Computed values

indium-doped TiO2 anatase with interstitial hydrogen (1 In in place of Ti and 1 H_int in 16 formula units), lowest-energy arrangement found, relaxed stress-free, SG Pm, a ≤ b per the ideal anatase lattice, single domain at 0 K with strain fixed
functional: DFT-LDA
remark: the same calculation in r2SCAN+rVV10 missed its lab check; the cell is polar, so this may be a frozen ferroelectric's response
effective k value along a over ±1 MV/cm: 62.0
induced polarization along the a axis at 1 MV/cm for the stiffer field polarity: 5.23 μC/cm²
stored energy density at 1 MV/cm along a (stiffer field polarity): 2.46 J/cm³
induced polarization P_ind (1 MV/cm, E ∥ a, softer sense): 5.58 μC/cm²
energy-storage density W at E = 1 MV/cm (E ∥ a, softer sense): 2.63 J/cm³

anatase TiO2 with 3 V for Ti and 1 Li for Ti in 16 formula units, lowest arrangement found, stress-free, space group P1, the ideal anatase cell's axes a ≤ b, single domain at 0 K and fixed strain
functional: DFT-LDA
remark: the same calculation in r2SCAN+rVV10 missed its lab check; the cell is polar, so this may be a frozen ferroelectric's response
b-axis large-signal dielectric constant κ for a ±1 MV/cm field swing: 55.2
ΔPb at 1 MV/cm (stiffer polarity): 4.79 μC/cm²
b-axis energy storage density (ESD) at 1 MV/cm in the stiffer sense: 2.32 J/cm³
P_ind along b at 1 MV/cm (softer field polarity): 4.80 μC/cm²
energy storage density at 1 MV/cm along b, in the softer direction: 2.33 J/cm³

perovskite SrZrO3 with 1 Bi and 1 Na both substituting for Sr per 8 formula units, lowest-energy config. found, stress = 0, SG Pm, pseudocubic a ≤ b ≤ c, single domain, 0 K, const. strain
functional: DFT-LDA
remark: not checked against measurements; functionals give different space groups; the cell is polar, so this may be a frozen ferroelectric's response
b-axis large-signal dielectric constant κ for a ±1 MV/cm field swing: 78.9
P_ind along b at 1 MV/cm: 6.90 μC/cm²
volumetric capacitive energy density at 1 MV cm⁻¹ along b: 3.91 J/cm³

anatase-phase TiO2 in which 2 La and 1 W replace Ti atoms in a cell of 16 formula units, most stable configuration found, cell and ions fully relaxed, P1 symmetry, ideal anatase axes (a ≤ b), single-domain response at fixed strain, T = 0 K
functional: DFT-LDA
remark: the same calculation in r2SCAN+rVV10 missed its lab check; seems to include a switch that may be irreversible; the cell is polar, so this may be a frozen ferroelectric's response
b-axis large-signal dielectric constant κ for a ±1 MV/cm field swing: 76.3
ΔPb at 1 MV/cm (stiffer polarity): 4.22 μC/cm²
b-axis energy storage density (ESD) at 1 MV/cm in the stiffer sense: 2.06 J/cm³
P_ind along b at 1 MV/cm (softer field polarity): 9.12 μC/cm²
energy storage density at 1 MV/cm along b, in the softer direction: 2.37 J/cm³

perovskite-type BaZrO3 with 1 Zn on the Zr sublattice and 1 vacancy on the O sublattice per 8 formula units, clamped single-domain crystal at 0 K, lowest-energy atomic arrangement found, optimized at zero stress, space group Cm, referred to pseudocubic axes a ≤ b ≤ c
functional: r2SCAN+rVV10 with PBEsol's Born charges and ε∞
remark: not checked against measurements; the cell is polar, so this may be a frozen ferroelectric's response; its symmetry isn't settled
c-axis large-signal dielectric constant κ for a ±1 MV/cm field swing: 41.7
ΔPc at 1 MV/cm (E ∥ c, stiffer sense): 3.58 μC/cm²
U_stored (1 MV/cm, E ∥ c, stiffer polarity): 1.77 J/cm³
field-induced polarization at 1 MV/cm along c (softer field polarity): 3.63 μC/cm²
Wst at 1 MV/cm (field along the softer of ±c): 1.82 J/cm³

perovskite-type SrZrO3 with 2 Nb on the Zr sublattice and 1 vacancy on the Sr sublattice per 8 formula units, lowest-energy config. found, stress = 0, SG P1, pseudocubic a ≤ b ≤ c, single domain, 0 K, const. strain
functional: DFT (PBEsol)
remark: not checked against measurements; the cell is polar, so this may be a frozen ferroelectric's response
b-axis large-signal dielectric constant κ for a ±1 MV/cm field swing: 59.2
ΔPb at 1 MV/cm (stiffer polarity): 5.10 μC/cm²
b-axis energy storage density (ESD) at 1 MV/cm in the stiffer sense: 2.50 J/cm³
P_ind along b at 1 MV/cm (softer field polarity): 5.22 μC/cm²
energy storage density at 1 MV/cm along b, in the softer direction: 2.58 J/cm³

boron-doped TiO2 anatase with interstitial hydrogen (1 B in place of Ti and 1 H_int in 16 formula units), most stable configuration found, cell and ions fully relaxed, P1 symmetry, ideal anatase axes (a ≤ b), single-domain response at fixed strain, T = 0 K
functional: DFT (PBEsol)
remark: the same calculation in r2SCAN+rVV10 missed its lab check
effective k value along a over ±1 MV/cm: 57.7
induced polarization along the a axis at 1 MV/cm for the stiffer field polarity: 4.95 μC/cm²
stored energy density at 1 MV/cm along a (stiffer field polarity): 2.45 J/cm³
induced polarization P_ind (1 MV/cm, E ∥ a, softer sense): 5.09 μC/cm²
energy-storage density W at E = 1 MV/cm (E ∥ a, softer sense): 2.53 J/cm³

perovskite-type SrTiO3/SrZrO3 superlattice with (110) interfaces, alternating 2 and 2 cation layers, stress-free, SG Pc (No. 7), pseudocubic a ≤ b, single-domain, T = 0 K, clamped lattice
functional: r2SCAN+rVV10 with PBEsol's Born charges and ε∞
remark: this method missed its lab check; the cell is polar, so this may be a frozen ferroelectric's response; omits the quantum motion that keeps real SrTiO3 non-polar
finite-field dielectric constant along the stacking direction between ±1 MV/cm: 70.3
induced polarization perpendicular to the layers at E = 1 MV/cm: 6.13 μC/cm²
energy storage density at 1 MV/cm perpendicular to the layers: 3.04 J/cm³

perovskite-type BaZrO3 with 2 Y on the Zr sublattice and 1 vacancy on the O sublattice per 8 formula units, energetically lowest arrangement found, zero-stress geometry, Pmm2, pseudocubic a ≤ b ≤ c, monodomain at 0 K, strain-clamped
functional: DFT-LDA
remark: not checked against measurements; the cell is polar, so this may be a frozen ferroelectric's response
effective k value along a over ±1 MV/cm: 43.3
a-axis polarisation induced by a field of 1 MV/cm: 3.75 μC/cm²
ESD at 1 MV/cm along a: 1.87 J/cm³

a (100) superlattice of rutile TiO2 and ZrO2, 7 and 1 cation planes in turn, stress-free, space group P2, the ideal rutile cell's axes, single domain at 0 K and fixed strain
functional: r2SCAN+rVV10 with PBEsol's Born charges and ε∞
remark: this method missed its lab check; the rutile cell can't hold a distortion that may lower it; functionals disagree on whether it's polar; the cell is polar, so this may be a frozen ferroelectric's response; undoped rutile TiO2 comes out much too soft
finite-field dielectric constant along the stacking direction between ±1 MV/cm: 157
induced polarization perpendicular to the layers at E = 1 MV/cm: 13.81 μC/cm²
energy storage density at 1 MV/cm perpendicular to the layers: 6.67 J/cm³

KTaO3 perovskite, (111) layer, -2% equibiaxial strain, R-3m monodomain, pc axes a ≤ b ≤ c, constant-strain conditions at 0 K
functional: DFT-LDA
remark: the same calculation in r2SCAN+rVV10 missed its lab check; the soft mode is very sensitive to the pseudopotentials
relative permittivity normal to the film between −1 and +1 MV/cm: 119
induced OOP polarization at a bias field of 1 MV/cm: 10.49 μC/cm²
stored energy density U (E = 1 MV/cm, out of plane): 4.92 J/cm³